tetragonal Y<sub>2</sub>GaGe<sub>2</sub> in P4/mbm, tetragonal
functional: DFT-r2SCAN
energy of formation: -0.79 eV/atom

YbHgO2 in R-3m
functional: DFT-r2SCAN
net moment: 0.00 μB/atom

SrMgZn17 in R3m
functional: DFT-r2SCAN
electrons per atom (filled shells, Zn 3d): 10
band centre from the Fermi level (filled shells, Zn 3d): -7.80 eV

Rb3Fe2Se4 in Pnma
functional: r²SCAN+rVV10
electrons per atom (filled shells, Rb 4p): 6.0
band centre from the valence band top (filled shells, Rb 4p): -11.04 eV
electrons per atom (filled shells, Fe 3d): 6.3
band centre from the valence band top (filled shells, Fe 3d): -3.35 eV
electrons per atom (filled shells, Se 4p): 5.1
band centre from the valence band top (filled shells, Se 4p): -2.09 eV

trigonal HfNb<sub>3</sub>Fe<sub>8</sub> in P3m1, trigonal
functional: DFT-r2SCAN
resistivity times mean free path along worst axis: 21.2 ×10⁻¹⁶ Ω m²
spin polarisation of current: -1 %

orthorhombic TiTa<sub>14</sub>Nb in Cmmm, orthorhombic
functional: DFT-r2SCAN
unscreened plasma energy of free electrons: 6.43 eV
least unscreened plasma energy over polarisations: 5.97 eV
lowest plasmon: 21.51 eV
plasmonic quality −ε1/ε2 at 633 nm: 0.74
sunlight absorbed by an opaque piece: 32 %
daylight through a 10 nm film: 45 %

monoclinic C<sub>3</sub>H<sub>7</sub>ClFN in P2<sub>1</sub>/c, monoclinic
functional: r²SCAN+rVV10
computed band gap: 5.99 eV

monoclinic NaLiGe<sub>2</sub>F<sub>6</sub> in C2/c, monoclinic
functional: r²SCAN + SOC
valence spin splitting: 0.00 meV
valence spin splitting coefficient α: 0.00 eV Å
conduction spin splitting: 0.00 meV
conduction spin splitting coefficient α: 0.00 eV Å

La7CoBr12 in R-3
functional: r²SCAN+rVV10
electron density of states mass: 5.3 m_e
effective density of conduction states at 300 K: 3.1e+20 per cm³
distance to the next conduction band of its spin: 0.00 eV
hole mass: 1.8 m_e
hole density of states mass: 1.9 m_e
effective density of valence states at 300 K: 6.6e+19 per cm³

orthorhombic Sr<sub>3</sub>MgCu<sub>3</sub> in Cmcm, orthorhombic
functional: DFT-r2SCAN
permittivity at 633 nm (ε1): -12
permittivity at 633 nm (ε2): 10

rhombohedral Ca<sub>3</sub>Pd<sub>2</sub>Cu<sub>7</sub> in R-3m, rhombohedral
functional: DFT-r2SCAN
bulk modulus: 91 GPa

Ag8Ga3 in C2/m
functional: DFT-r2SCAN
energy of formation: 0.02 eV/atom

rhombohedral CuTi<sub>3</sub>S<sub>6</sub> in R-3, rhombohedral
functional: DFT-r2SCAN
resistivity times mean free path along worst axis: 75.4 ×10⁻¹⁶ Ω m²

rhombohedral KIn<sub>2</sub>PuI<sub>6</sub> in R3, rhombohedral
functional: r²SCAN+rVV10
electron density of states mass: 16 m_e
effective density of conduction states at 300 K: 1.6e+21 per cm³
distance to the next conduction band of its spin: 0.01 eV
distance to the conduction bottom of the other spin: 1.70 eV
hole mass: 1.0 m_e
hole density of states mass: 0.63 m_e

tetragonal Sr<sub>2</sub>Ca<sub>4</sub>Bi<sub>3</sub>O<sub>2</sub> in I4/mmm, tetragonal
functional: r²SCAN+rVV10
net moment: 0.00 μB/atom

Ti3IrC in Imma
functional: DFT-r2SCAN
mean interband ε2 from 800 to 2500 nm: 28